Computed values

Crystal & Space group & Theory & Remark & Result \\
\hline
molybdenum(V) chloride & P-1 & rev-vdW-DF2 & has imaginary modes; open d shells are described poorly without a U & minimum Cl-Cl distance 3.251 angstrom; minimum Cl-Mo distance 2.258 angstrom \\
beta-molybdenum(III) chloride & - & rev-vdW-DF2 & open d shells are described poorly without a U & minimum Cl-Cl distance 3.216 angstrom; minimum Cl-Mo distance 2.360 angstrom; minimum Mo-Mo distance 2.646 angstrom \\
WCl6 & R-3 & rev-vdW-DF2 & has imaginary modes & minimum Cl-Cl distance 3.258 angstrom; minimum Cl-W distance 2.304 angstrom \\
tungsten(IV) chloride & C2/m & rev-vdW-DF2 & has imaginary modes & minimum Cl-Cl distance 3.077 angstrom; minimum Cl-W distance 2.301 angstrom; minimum W-W distance 2.652 angstrom \\